DFT results

Within PET-OMAD corrected by PBEsol, by classical dynamics, Na7O2(PO4) [Cc] (element: Na, temperature: 600, vacancies: 2) (remark: an upper limit) is found to have a log10 of Na's tracer diffusion coefficient (or its upper limit) at 600 K with 2% of its sites empty, in dynamics under a potential corrected by DFT of -6.30 cm²/s and a log10 of Na's ionic conductivity (or its upper limit) at 600 K with 2% of its sites empty, in dynamics under a potential corrected by DFT of -0.93 S/cm.
Within DFT (r2SCAN), PdGa2Ir3O12 [Cmmm] is found to have a shear modulus of 104 GPa and a Young's modulus of 273 GPa.
Ir7Rh3Ni2Ta4 [P-4m2, no. 115] was studied in DFT (r2SCAN), where its volume equals 14.3 Å³ per atom.
Au6MnCo5O12 [C2/m, no. 12] was studied in hybrid DFT (HSE06), where its calculated band gap equals 1.03 eV.
LaIrO3 [Pnma] was studied in r2SCAN, quasi-harmonic to first order, where its mean linear thermal expansion at 300 K by r2SCAN equals 6.4 10⁻⁶/K, its mean linear thermal expansion from 300 to 1000 K by r2SCAN equals 7.5 10⁻⁶/K, its mean Grüneisen parameter at 300 K by r2SCAN equals 1.43 and its thermal pressure coefficient at 300 K by r2SCAN equals 3.74 MPa/K.
MgTlLiNaSbSe4 [R3m, no. 160] was studied in DFT (r2SCAN), where its formation energy equals -0.95 eV per atom.
Within DFT (PBEsol), the (211) cubic Hf3N4 surface (remark: may be polar) is found to have a surface energy of 2.33 J/m².
the (101) Zn2Mg9As4Te5 surface [I-4m2, no. 119] was studied in r2SCAN+rVV10 (remark: may be polar), where its surface energy equals 0.56 J/m².
Within hybrid DFT (HSE06), InO [I4/mmm] is found to have a calculated band gap of 1.64 eV.
Cu3Bi2YO4Cl [P4mm, no. 99] was studied in r2SCAN+rVV10, where its calculated band gap equals 0.00 eV.
Within DFT (r2SCAN), the (100) surface of Os4ZnGa6Si [P2] (remark: may be polar) is found to have a surface energy of 1.82 J/m².
the (110) SnIn2Ti3 surface [P4/mmm, no. 123] (slab: large) was studied in learned potential, on a structure that it relaxed and DFT didn't, where its adsorption energy of H by a learned potential, on a structure that it relaxed and DFT didn't equals -0.19 eV, its adsorption energy of N by a learned potential, on a structure that it relaxed and DFT didn't equals -1.75 eV and its adsorption energy of H less that of N by a learned potential, on a structure that it relaxed and DFT didn't equals 1.56 eV.